With PBE0-D3(BJ)//ωB97X-D3(BJ), we obtain for the unimolecular decomposition of InCl(NH3)(g) to In(NH3)(g) and Cl(g) (remark: not checked against measurements) a D_0 of 4.51 eV.

Calculations on the unimolecular decomposition of SnF3I(g) to SnF3(g) and I(g) with CCSD(T)//ωB97X-D3(BJ) (remark: not checked against measurements) yield a D_0 of 2.52 eV.

Calculations on gas-phase InF homolysis to In and F with r²SCAN-D4//ωB97X-D3(BJ) (remark: not checked against measurements) yield a D_0 of 5.39 eV.

With r²SCAN-D4//ωB97X-D3(BJ), we obtain for the gas-phase dissociation Hf(NMe2)(OH) → Hf(NMe2) + OH (remark: not checked against measurements) a D_0 of 5.41 eV.

With B2GP-PLYP-D3(BJ)//ωB97X-D3(BJ), we obtain for the GaCl3 + AsH3 dissociation channel of the isolated GaCl3(AsH3) molecule (remark: not checked against measurements) a D_0 of 0.65 eV.

Calculations on the RuO(OH) + OH dissociation channel of the isolated RuO(OH)2 molecule with CCSD(T)//ωB97X-D3(BJ) (remark: not checked against measurements; some of this molecule's thresholds have a large triples correction; a ground state's spin is unsure) yield a D_0 of 3.31 eV.

Calculations on the RuF2(CO) + CO dissociation channel of the isolated RuF2(CO)2 molecule with r²SCAN-D4//ωB97X-D3(BJ) (remark: not checked against measurements; a ground state's spin is unsure) yield a D_0 of 1.65 eV.

Calculations on the unimolecular decomposition of GeF2Br(g) to GeFBr(g) and F(g) with CCSD(T)//ωB97X-D3(BJ) (remark: not checked against measurements) yield a D_0 of 3.12 eV.